First-principles data

- MgZrNi2Bi2 [I-42d, No. 122]: DFT-r2SCAN electron effective mass mn* (density of states) 2.1 mₑ, effective conduction band density of states (300 K) 7.4e+19 per cm³, energy difference between the first and second conduction bands 0.00 eV, effective mass (holes) 0.34 mₑ, hole DOS mass mdh 0.32 mₑ, VB effective density of states at 300 K 4.6e+18 per cm³
- Rb2NaCaBr5 [Cmc21, No. 36]: r²SCAN+rVV10 electron effective mass mn* (density of states) 0.39 mₑ, effective conduction band density of states (300 K) 6.2e+18 per cm³, energy difference between the first and second conduction bands 0.15 eV, effective mass (holes) 14 mₑ, hole DOS mass mdh 12 mₑ, VB effective density of states at 300 K 1.1e+21 per cm³
- LiGaS2 [Pna21]: DFT-r2SCAN electron effective mass mn* (density of states) 0.43 mₑ, effective conduction band density of states (300 K) 7e+18 per cm³, energy difference between the first and second conduction bands 0.38 eV, effective mass (holes) 1.2 mₑ, hole DOS mass mdh 1.4 mₑ, VB effective density of states at 300 K 4.2e+19 per cm³
- Ca3BiP [C2/c, No. 15]: r²SCAN+rVV10 electron effective mass mn* (density of states) 0.20 mₑ, effective conduction band density of states (300 K) 2.3e+18 per cm³, energy difference between the first and second conduction bands 0.14 eV, effective mass (holes) 0.79 mₑ, hole DOS mass mdh 0.97 mₑ, VB effective density of states at 300 K 2.4e+19 per cm³
- FrTa(PO4)2 [C2/m, No. 12]: DFT-r2SCAN electron effective mass mn* (density of states) 2.0 mₑ, effective conduction band density of states (300 K) 7.2e+19 per cm³, energy difference between the first and second conduction bands 0.15 eV, effective mass (holes) 4.9 mₑ, hole DOS mass mdh 5.4 mₑ, VB effective density of states at 300 K 3.2e+20 per cm³
- GdSc3(BO3)4 [P-1, No. 2]: DFT-r2SCAN electron effective mass mn* (density of states) 1.5 mₑ, effective conduction band density of states (300 K) 4.7e+19 per cm³, splitting between the lowest CB and the next like-spin CB 0.07 eV, spin splitting between the conduction band edges 0.03 eV, effective mass (holes) 2.1 mₑ, hole DOS mass mdh 2.5 mₑ
- C8H16Cl2S2Se [C2/c, No. 15]: r²SCAN+rVV10 electron effective mass mn* (density of states) 2.5 mₑ, effective conduction band density of states (300 K) 9.7e+19 per cm³, energy difference between the first and second conduction bands 0.15 eV, effective mass (holes) 7.1 mₑ, hole DOS mass mdh 11 mₑ, VB effective density of states at 300 K 9e+20 per cm³
- BaAg2NiF6 [P21/c, No. 14]: r²SCAN+U electron effective mass mn* (density of states) 0.40 mₑ, effective conduction band density of states (300 K) 6.3e+18 per cm³, splitting between the lowest CB and the next like-spin CB 1.74 eV, spin splitting between the conduction band edges 0.02 eV, effective mass (holes) 6.2 mₑ, hole DOS mass mdh 4.9 mₑ
- Sr2InRhO5 [Cmc21]: DFT-r2SCAN electron effective mass mn* (density of states) 0.81 mₑ, effective conduction band density of states (300 K) 1.8e+19 per cm³, energy difference between the first and second conduction bands 0.26 eV, effective mass (holes) 5.9 mₑ, hole DOS mass mdh 9.3 mₑ, VB effective density of states at 300 K 7.2e+20 per cm³
- KNa2AsBr6 [R3, No. 146]: r²SCAN+rVV10 electron effective mass mn* (density of states) 11 mₑ, effective conduction band density of states (300 K) 8.7e+20 per cm³, energy difference between the first and second conduction bands 0.01 eV, effective mass (holes) 16 mₑ, hole DOS mass mdh 19 mₑ, VB effective density of states at 300 K 2.1e+21 per cm³
- Tl2Hg2UI6 [C2/m, No. 12]: r²SCAN+rVV10 electron effective mass mn* (density of states) 10 mₑ, effective conduction band density of states (300 K) 8.2e+20 per cm³, splitting between the lowest CB and the next like-spin CB 0.02 eV, effective mass (holes) 2.2 mₑ, hole DOS mass mdh 2.8 mₑ, VB effective density of states at 300 K 1.2e+20 per cm³
- Ag2MnSnTe4 [I-42m, No. 121]: r²SCAN+rVV10 electron effective mass mn* (density of states) 0.13 mₑ, effective conduction band density of states (300 K) 1.2e+18 per cm³, splitting between the lowest CB and the next like-spin CB 1.02 eV, effective mass (holes) 0.73 mₑ, hole DOS mass mdh 1.5 mₑ, VB effective density of states at 300 K 4.5e+19 per cm³
- C7H13O8N [P1, No. 1]: r²SCAN+rVV10 electron effective mass mn* (density of states) 8.6 mₑ, effective conduction band density of states (300 K) 6.3e+20 per cm³, energy difference between the first and second conduction bands 0.36 eV, effective mass (holes) 15 mₑ, hole DOS mass mdh 16 mₑ, VB effective density of states at 300 K 1.6e+21 per cm³
- β-Ba3Y(BO3)3: DFT-r2SCAN electron effective mass mn* (density of states) 2.7 mₑ, effective conduction band density of states (300 K) 1.1e+20 per cm³, energy difference between the first and second conduction bands 0.00 eV, effective mass (holes) 6.5 mₑ, hole DOS mass mdh 14 mₑ, VB effective density of states at 300 K 1.4e+21 per cm³
- LaAlGe2O7 [P21/c, No. 14]: DFT-r2SCAN electron effective mass mn* (density of states) 0.43 mₑ, effective conduction band density of states (300 K) 7e+18 per cm³, energy difference between the first and second conduction bands 1.09 eV, effective mass (holes) 3.0 mₑ, hole DOS mass mdh 4.0 mₑ, VB effective density of states at 300 K 2e+20 per cm³
- Rb2Mg3GeP4 [C222, No. 21]: r²SCAN+rVV10 electron effective mass mn* (density of states) 1.2 mₑ, effective conduction band density of states (300 K) 3.3e+19 per cm³, energy difference between the first and second conduction bands 1.60 eV, effective mass (holes) 0.96 mₑ, hole DOS mass mdh 1.5 mₑ, VB effective density of states at 300 K 4.8e+19 per cm³
- Cs3SmF6 [C2/m, No. 12]: DFT-r2SCAN electron effective mass mn* (density of states) 0.50 mₑ, effective conduction band density of states (300 K) 9e+18 per cm³, energy difference between the first and second conduction bands 1.43 eV, effective mass (holes) 6.0 mₑ, hole DOS mass mdh 18 mₑ, VB effective density of states at 300 K 1.9e+21 per cm³
- TlSCN [Pbcm]: DFT-r2SCAN electron effective mass mn* (density of states) 0.78 mₑ, effective conduction band density of states (300 K) 1.7e+19 per cm³, energy difference between the first and second conduction bands 0.00 eV, effective mass (holes) 0.72 mₑ, hole DOS mass mdh 0.72 mₑ, VB effective density of states at 300 K 1.5e+19 per cm³
- Cs2SnP2Se6 [P21/c, No. 14]: r²SCAN+rVV10 electron effective mass mn* (density of states) 1.6 mₑ, effective conduction band density of states (300 K) 5.1e+19 per cm³, energy difference between the first and second conduction bands 0.00 eV, effective mass (holes) 5.3 mₑ, hole DOS mass mdh 6.6 mₑ, VB effective density of states at 300 K 4.3e+20 per cm³
- KSrI2Br [Cmcm, No. 63]: r²SCAN+rVV10 electron effective mass mn* (density of states) 0.70 mₑ, effective conduction band density of states (300 K) 1.5e+19 per cm³, energy difference between the first and second conduction bands 0.17 eV, effective mass (holes) 1.9 mₑ, hole DOS mass mdh 1.7 mₑ, VB effective density of states at 300 K 5.5e+19 per cm³
- RbMn2PuBr8 [P-3, No. 147]: r²SCAN+U+rVV10 electron effective mass mn* (density of states) 17 mₑ, effective conduction band density of states (300 K) 1.7e+21 per cm³, splitting between the lowest CB and the next like-spin CB 0.02 eV, hole DOS mass mdh 19 mₑ, VB effective density of states at 300 K 2.1e+21 per cm³, spacing between the uppermost valence band and the next one of like spin 0.19 eV
- GdYCu2O4 [P-3m1, No. 164]: DFT-r2SCAN electron effective mass mn* (density of states) 2.0 mₑ, effective conduction band density of states (300 K) 6.9e+19 per cm³, splitting between the lowest CB and the next like-spin CB 0.00 eV, effective mass (holes) 4.3 mₑ, hole DOS mass mdh 13 mₑ, VB effective density of states at 300 K 1.2e+21 per cm³
- Ag3VS4 [C2/c, No. 15]: DFT-r2SCAN electron effective mass mn* (density of states) 1.5 mₑ, effective conduction band density of states (300 K) 4.6e+19 per cm³, energy difference between the first and second conduction bands 0.00 eV, effective mass (holes) 1.6 mₑ, hole DOS mass mdh 2.7 mₑ, VB effective density of states at 300 K 1.1e+20 per cm³
- ZrSnO3 [R-3]: r²SCAN+rVV10 electron effective mass mn* (density of states) 7.3 mₑ, effective conduction band density of states (300 K) 4.9e+20 per cm³, energy difference between the first and second conduction bands 0.04 eV, effective mass (holes) 0.60 mₑ, hole DOS mass mdh 0.60 mₑ, VB effective density of states at 300 K 1.2e+19 per cm³